Simulation summary

Crystal	Space group	System	Theory	Remark	Result
Rh at a Σ = 7 (321)[-111] symmetric tilt boundary in BCC Mo	-	one solute per 0.93 nm² of boundary area	GGA-PBEsol	the same calculation in r2SCAN missed its lab check	minimum segregation energy over all sites, relative to a substitutional site in bulk Mo (negative if bound) -1.16 eV
cubic CTa	Fm-3m	Ta-site Fe (Fe_Ta), chemical potentials bounded by the elemental phases or spontaneous vacancy formation, competing compounds not considered	r²SCAN	not checked against measurements	Fe impurity formation energy in the Ta-rich limit, referenced to bulk Fe 1.96 eV; Fe impurity formation energy in the C-rich limit, referenced to bulk Fe 1.33 eV
wurtzite Zn0.67Mg0.33O(0001) film sandwiched between Ir-terminated IrAl(001) electrodes under short-circuit conditions	-	8 cation layers thick, ordered alloy with zigzag minority-cation chains, CsCl-type IrAl strained to match the film, abrupt interfaces, single domain	PBEsol with a finer k-mesh on r2SCAN+rVV10 geometries	the same calculation in r2SCAN+rVV10 missed its lab check; the electrode is strained by up to 6.2%; a band edge is near the Fermi level in r2SCAN+rVV10, so carriers may spill into the film; includes any change in the interface's bonding	ΔΦB for electrons (P away from electrode − P toward electrode) -0.74 eV
4H-CSi	-	Si-on-C antisite defect neighboring a vacancy on the C sublattice (Si_C–V_C), minimum-energy configuration at every charge state	HSE	not checked against measurements	CTL (+2/+1) referenced to the valence band edge, cell volume changed hydrostatically by -1.5% 1.232 eV; CTL (+2/+1) referenced to the valence band edge, cell volume changed hydrostatically by +1.5% 1.282 eV; thermodynamic transition level ε(+2/+1) relative to the valence band maximum under -2% biaxial strain in the (001) plane 1.122 eV; defect level E(+2/+1) − Ev in the most stable orientation, uniaxially stressed along [100] to -1% strain 1.149 eV; defect level E(+2/+1) − Ev in the most stable orientation, uniaxially stressed along [100] to +1% strain 1.212 eV